First-principles data

Al3GaSe6 (Cm) was studied in DFT (PBEsol), where its me* equals 0.38 mₑ. Hf₂O₄PbS₂Sr (Cm, monoclinic) was studied in DFT (PBEsol), where its me* equals 0.61 mₑ. In₂O₈SnTe (Cmmm, orthorhombic) was studied in rev-vdW-DF2, where its me* equals 0.17 mₑ. Within DFT (r2SCAN), As₃Ba₄O₁₄Sb (C2/m, monoclinic) is found to have a me* of 0.34 mₑ. Within DFT (PBEsol), Na₂P₂PdPtS₈ (Fmmm, orthorhombic) is found to have a me* of 0.52 mₑ. Cu₂SrTe₂ (I4/mmm, tetragonal) was studied in LDA (VWN), where its me* equals 0.21 mₑ. Within r2SCAN+D3(BJ)-ATM, Ga5BP6 (Pmm2) is found to have a me* of 0.49 mₑ. AgMgScTe₃ (Cm, monoclinic) was studied in DFT (r2SCAN) (remark: doubtful), where its me* equals 1.54 mₑ.